Calculated properties

Ti6Rh7Al16 intermetallic (space group Fm-3m), aluminum-site germanium (Ge_Al) (9-fold site), 1 in 16 by DFT (LDA) -> average DOS within approximately ±0.4 eV of the Fermi level 0.521 states/eV per atom
MgZnGa4Se6Te2 (space group C2) by DFT-HSE06 -> volume 26.6 Å^3/atom
2H-ScCuO2 (space group P63/mmc), Au substituting for Sc, 1 in 8 by TASK -> total magnetic moment per cell 2 μ_B, maximum local spin moment 0.788 μ_B
FeCu8 (space group I4/mmm), (001) surface, 5.3 Å film by DFT-r2SCAN (remark: not the ground state) -> vacuum work function 4.55 eV
Cs2AsBr5 (space group I4mm), cesium-site barium (Ba_Cs), 1 in 8 by DFT-r2SCAN -> theoretical width of the largest electronic gap close to EF 2.692 eV, theoretical HOMO-LUMO gap 0.000 eV
La3HfBi5 intermetallic (space group P63/mcm), lanthanum-site zirconium (Zr_La), 1 in 12 by r2SCAN+SOC (remark: doubtful: it includes the strain energy of another functional's geometry) -> substitutional energy 2.66 eV
HfZr2AlN (space group Cmcm) by DFT-PBEsol -> E_form -1.05 eV atom⁻¹
hafnium selenide (Hf3Se2), ultrathin sheet by DFT (LDA) -> vacuum work function 4.20 eV
Ga7N2P3As2 (space group P1), neutral N interstitial, 28-atom cell, from the pure elements by r2SCAN+D3(BJ) -> ΔEf 1.88 eV
Na2CdSiSe4 (space group I-42m) by PET-MAD-S 1.6 (machine-learned potential) (remark: without LO-TO splitting) -> highest-frequency Γ mode without LO–TO splitting 404 cm-1
ordered ZnS0.25Se0.75 (space group I-42m), neutral selenium vacancy (V_Se) (site 1 of 2), 32-atom cell, from the pure elements by MACE-MPA-0 (machine-learned potential) -> ΔEf 3.49 eV
Sc2NiAl intermetallic, (110)-oriented film, about 9 Å thick by vdW-DF3-opt1 -> average DOS within approximately ±0.2 eV of the Fermi level 0.829 states/eV per atom
U2TlSe6 (space group Immm) by PBEsol+SOC -> net spin moment 0.30 μB/atom
zircon-type hafnium orthosilicate, hafnium-site gold (Au_Hf), 1 in 8 by DFT (LDA) (remark: doubtful: it includes the strain energy of another functional's geometry) -> substitutional energy 14.53 eV
Au3Ag7Sn intermetallic (space group P3m1), neutral tin interstitial (Sn_i), 33-atom cell, from the pure elements by DFT-PBEsol (remark: doubtful: the cells may differ in a second way, such as a distortion that only some of them made, so their differences needn't come from the stated change) -> ΔEf -0.95 eV
ordered Ba0.5Sr0.5TiO3 (space group Fm-3m) by HSE03 -> theoretical band-gap energy 2.98 eV; vs experimental value: Ba0.5Sr0.5TiO3 (alloy, Pm-3m): optical gap = 3.2 eV (film, spin-coated at 8000 rpm on Si(100), annealed 850 C, reflectance Tauc plot)
yttrium tungsten boride (YWB4) (space group Pbam) by r2SCAN+D3(BJ) -> volume 10.5 Å^3/atom
sodium thallium aluminum fluoride (NaTl2AlF6) (space group Fm-3m), (110) face, 11.7 Å film by r2SCAN+rVV10 -> γ_surf 0.52 J/m²
hafnium niobium molybdenum nitride (HfNb3Mo2N6) (space group P3m1), nitrogen-site oxygen (O_N) (site 5 of 6), 16.7% O by DFT-HSE06 -> average DOS within approximately ±0.4 eV of the Fermi level 0.306 states/eV per atom
NbCo intermetallic (space group P63/mmc), (10-10) face, 12.9 Å film by SevenNet-l3i5 (machine-learned potential) -> γ_surf 2.00 J/m²
Ti2V4Pd3 intermetallic (space group Fmm2) by MACE-MPA-0 (machine-learned potential) -> transverse acoustic velocity vT in polycrystalline form 2.177 km/s, Debye temperature from elastic wave velocities 297.7 K
Mg4PdAl intermetallic (space group I422), (100) face, 6.7 Å film by DFT-PBEsol -> vacuum work function 3.33 eV
Na2BaMgP2O8 (space group P-3), Sb substituting for P, 25% Sb by DFT-HSE06 -> theoretical width of the largest electronic gap close to EF 5.084 eV, theoretical HOMO-LUMO gap 5.084 eV
Sr2Ca4La intermetallic (space group P3m1), (11-20) face, 7.8 Å film by DFT-r2SCAN -> γ_surf 0.48 J/m²